When tetrakis(dimethylamido)hafnium adsorbed on a full inhibitor layer of 1,3-dimethylimidazol-2-ylidene (bound by IMe → C5H7N2* + ½ H2; 3.4 per nm²) on clean W(110) surface (A = 1.48 nm² per cell) is calculated with optB88-vdW//r²SCAN+rVV10 (remark: not checked against measurements), the non-dissociative adsorption energy (negative if bound) is -0.88 eV.
We ran ωB97X-D3(BJ) on gaseous AlMe2(SiH3) (name: dimethyl(silyl)aluminium) and found that its ZPE is 2.595 eV.
When a self-supporting film (orientation (111), thickness 1.42 nm) of silver (#225) (6 monolayers) is calculated with PBEsol on rescaled r²SCAN geometries (remark: this method missed its lab check on elements' work functions), the work function Φ is 4.58 eV.
We ran r²SCAN+rVV10 on Sc-Nb co-doped Pbcn HfO2 (12.5 cat.% Sc, 12.5 cat.% Nb) (0 GPa, Hf24Sc4Nb4O64 quasirandom supercell, single configuration) (remark: not checked against measurements) and found that its energy difference from the polar Pca2_1 phase, E − E(Pca2_1) is 42.0 meV per formula unit.
We ran r²SCAN-D4//rev-vdW-DF2 on solid Zr(C12H26N2O2)(OiPr)2 (C12H26N2O2 has SMILES CN(CCN(C)CC(C)(C)[O-])CC(C)(C)[O-]) (molecular crystal, space group P-1, 2 formula units per primitive cell, hypothetical packing copied from the Ti analogue) (remark: the same calculation in rev-vdW-DF2 missed its lab check on differences between like compounds) and found that its sublimation energy at 0 K without ZPE is 107.0 kJ mol⁻¹, its ΔH_sub(298 K) estimated as ΔE_static − 2RT is 102.0 kJ mol⁻¹ and its D4 vdW part of the vibrationless sublimation energy is 74.3 kJ mol⁻¹.
When the reaction Mg(Me2amd)* + Cl* + H(Me2amd)(g) → Mg(Me2amd)2* + HCl(g) (Me2amd = N,N'-dimethylacetamidinate) at a top Mg atom (originally bonded to 5 Cl) on MgCl2(10-14) (1.56 nm² cell) is calculated with HSE06-D3(BJ)//r²SCAN+rVV10 (remark: not checked against measurements), the reaction energy for uptake of the ligand is 0.53 eV.
When Mo(CO)6 adsorbed on a full inhibitor layer of CF3COOH (bound by CF3COOH + OH* → C2O2F3* + H2O; 3.6 per nm²), less one molecule per cell, on amorphous Al2O3 with 7.2 OH/nm² (A = 1.11 nm² per cell) is calculated with ωB97M-V//r²SCAN+rVV10 (remark: not checked against measurements; one patch of a glass that a learned potential made; the slab has a lower form), the non-dissociative adsorption energy (negative if bound) is -1.12 eV.
When freestanding 1T-SnSe2 monolayer with one Se adatom is calculated with rev-vdW-DF2 (remark: one charge is never the lowest in HSE06 (negative U); such values missed their lab check), the (2+/+) CTL above the VBM is -0.21 eV, the (2+/+) CTL below the CBM is 0.92 eV, the absolute (+2/+1) transition level (vacuum level = 0) is -6.38 eV, the (+/0) CTL above the VBM is 0.10 eV, the (+/0) CTL below the CBM is 0.61 eV and the absolute (+1/0) transition level (vacuum level = 0) is -6.07 eV.
When the reaction Si* + F* + SiI4(g) → SiI* + SiFI3(g) at a top Si atom (originally bonded to 3 O and 1 F) on SiO2(101) (α-cristobalite) with 4.9 F nm⁻² (surface area of 1.63 nm² per cell) is calculated with rev-vdW-DF2//r²SCAN+rVV10 (remark: not checked against measurements), the reaction energy for uptake of the ligand is 0.18 eV.
When an In atom (bonded to 7 O at 2.13 to 2.40 Å) in amorphous In-Ga-Zn oxide (In:Ga:Zn = 2:1:2) (defect-free, quenched sample 1) is calculated with DFT (r2SCAN) (remark: such values missed their lab check, which had only other elements; a learned potential made the glass), the ¹¹⁵In NQCC (C_Q) is -197 MHz and the asymmetry parameter η of the electric field gradient tensor is 0.55.
When an O atom (bonded to 3 Ga; 3.38 Å from the defect) at an O vacancy (charge 0; the missing O was bonded to 1 In, 1 Ga and 2 Zn; nearest metals Zn at 1.8 Å, Ga at 1.9 Å, In at 2.0 Å, Zn at 2.5 Å and Zn at 3.7 Å) in a-InGaZnO4 cooled at a rate of 270 × 10¹² K/s is calculated with HSE06 on r²SCAN geometries (remark: such values missed their lab check; a learned potential made the glass), the C_Q(¹⁷O) is 4.97 MHz.
We ran DD-r²SCAN on Ge migration by the interstitial mechanism in 4H-SiC (P63mc) (path: the lowest for long-range travel within one plane, charge +2) (remark: not checked against measurements) and found that its migration energy barrier is 2.14 eV.
When substitutional Cl on the O site in amorphous Ga-Zn-O (Ga:Zn = 2:1) (O site originally coordinated by three Ga atoms at 1.87, 1.90 and 1.94 Å) is calculated with HSE06 (relaxed in HSE06) (remark: a learned potential made the glass; not checked against measurements; one site in one model), the (+/-) CTL below the CBM is -0.11 eV.
When an O atom (bonded to 1 In and 2 Ga; 1.50 Å from the defect) at interstitial H (charge +1; as a hydroxyl; nearest metals Ga at 2.4 Å, Ga at 2.5 Å, In at 2.5 Å, In at 2.6 Å and Ga at 3.1 Å) in amorphous In-Ga mixed oxide with a molar In-to-Ga ratio of 1:1 is calculated with HSE06 on r²SCAN geometries (remark: such values missed their lab check; a learned potential made the glass), the C_Q(¹⁷O) is 3.29 MHz.
When MoPt2 (#71) ((011) single crystal, transport along [100], fully diffuse surface scattering (p = 0)) is calculated with PBEsol + a Boltzmann size-effect model (remark: not checked against measurements; its bulk resistivity comes from a calculation that missed its lab check; the lattice has imaginary phonons at 295 K in one or more functionals), the resistivity of a 5 nm wide square wire at 295 K is 15.5 μΩ-cm, the resistivity of a 10 nm wide square wire at 295 K is 11.9 μΩ-cm and the resistivity of a 20 nm wide square wire at 295 K is 10.1 μΩ-cm.
When an O atom (neighbours Ga at 1.95 Å (which has 5 O), In at 2.12 Å (6 O), In at 2.18 Å (6 O), In at 2.18 Å (6 O)) in amorphous In-Ga-Zn-O (In:Ga:Zn = 3:1:1) (defect-free, melt-quenched sample 3) is calculated with DFT (r2SCAN) (remark: not checked against measurements; a learned potential made the glass), the O 1s binding energy shift in the initial-state approximation, relative to the O mean in the pristine film is -0.15 eV.
We ran HSE06 ΔSCF on r²SCAN+rVV10 geometries on an N atom (in F4H2NW; bonded to 2 H and W) of the adsorbed product of the step N-WF5* + NH3 → N-WF4(NH2)* + HF (earlier: WF6 binds at N-H and loses F as HF) on (0001) face of beta-Si3N4 bearing 6.0 NH2 and 6.0 NH species per square nanometre (adsorption density 0.67 nm⁻²) (remark: its lab check passed, but had no case like this; the product may have lower forms) and found that its nitrogen 1s ionisation energy referred to the adsorbate-free surface's vacuum level after calibration against a single measured line is 402.14 eV and its N 1s chemical shift referenced to the substrate's own N 1s line is 1.70 eV.
When a C atom (bonded to 2 H, C and Al; one of 3 alike) of gaseous triisobutylaluminium (Al(iBu)3) (in the isolated-molecule limit) is calculated with r²SCAN+rVV10, the d(C–H) is 1.10 Å, the C-C bond distance is 1.54 Å and the d(C–Al) is 1.97 Å.
We ran RPBE on a single Cu adatom on fcc Co(100) and found that its shortest adatom–Co bond length at the global-minimum site is 2.49 Å, its vertical adatom height in the most favourable adsorption site, referenced to the clean surface's outermost atom is 1.74 Å, its Bader charge at the most stable site is -0.08 e and its magnitude of the adatom's Hirshfeld magnetic moment (spin only) at the lowest-energy site is 0.06 μ_B.
We ran PBEsol ΔSCF on r²SCAN+rVV10 geometries on a C atom (bonded to H and 2 C; one of 4 alike) of intact adsorbed MgCp2 on clean Cu(111) surface (adsorption density 1.14 nm⁻²) (remark: not checked against measurements; partly dissociated, with a bond stretched by over 18%; at best metastable, as a reacted form is lower) and found that its core-level C 1s binding-energy shift (relative to C bonded to H, 2 C and Mg in gaseous MgCp2, after adding the adsorbate-free surface's work function) is -1.32 eV.
We ran scalar-relativistic r²SCAN on a free pair of neutral beryllium and tellurium atoms (stationary Te atom bombarded by Be at the stated lab energy, classical treatment, repulsive wall only, lowest state found) (remark: not checked against measurements) and found that its nuclear stopping cross section at 107 eV is 33.7 eV Å², its nuclear stopping cross section at 321 eV is 54.7 eV Å², its nuclear stopping cross section at 1071 eV is 80.9 eV Å² and its nuclear stopping cross section at 3212 eV is 99.6 eV Å².
When filled skutterudite LaOs4As12 (structure optimized with r2SCAN) is calculated with r²SCAN + SOC + Boltzmann transport with a constant mean free path (remark: the same calculation in r2SCAN missed its lab check), the nH(295 K) from the magnitude of the mean Hall coefficient is 0.417 ×10²² cm⁻³ and the Hall mobility at 295 K normalized to a 1 nm mean free path is 4.21 cm2/V·s.
When an In atom (neighbours O at 2.06, 2.07, 2.17, 2.27, 2.36 and 2.46 Å; nearest metal Zn at 3.17 Å; 3.31 Å from the defect) at interstitial H (charge 0; as H on metal; nearest metals Zn at 1.7 Å, Zn at 2.1 Å, Zn at 2.8 Å, Zn at 3.0 Å and Zn at 3.1 Å) in amorphous In-Zn oxide (In:Zn = 1:3) is calculated with LAK on r²SCAN geometries (remark: a learned potential made the glass; the structure isn't a minimum in HSE06; the isotropic part lacks core polarization; this form is never the stable one in HSE06), the ¹¹⁵In isotropic hyperfine coupling constant is -31.0 MHz, the smallest-magnitude principal value of the ¹¹⁵In hyperfine tensor is -30.2 MHz, the ¹¹⁵In hyperfine coupling tensor principal component (intermediate in magnitude) is -30.7 MHz and the ¹¹⁵In HFCC (largest-magnitude principal component) is -32.1 MHz.
We ran LAK on r²SCAN geometries on a Zn atom (bonded to 4 O; 3.34 Å from the defect) at interstitial H (charge -1; as a hydroxyl; nearest metals Zn at 2.3 Å, Zn at 2.3 Å, Ga at 2.5 Å, Ga at 2.8 Å and In at 3.0 Å) in amorphous In-Ga-Zn oxide (In:Ga:Zn = 1:1:2) (remark: such values missed their lab check; a learned potential made the glass; metals trap two of the electrons, and in HSE06 such forms are almost never as stable as charge +1) and found that its zinc-67 quadrupolar coupling C_Q is 33.6 MHz.